{"compound": "baddeleyite-type hafnium oxide", "system": "La–W defect pair (La(Hf)–W(Hf)), q = +2, S = 1/2, approximately C1 symmetry", "method": "hybrid DFT (HSE06)", "sum of Hf atomic spin populations [electrons]": -0.03, "sum of La atomic spin populations [electrons]": 0.02, "sum of O atomic spin populations [electrons]": 1.01, "sum of W atomic spin populations [electrons]": 0.00}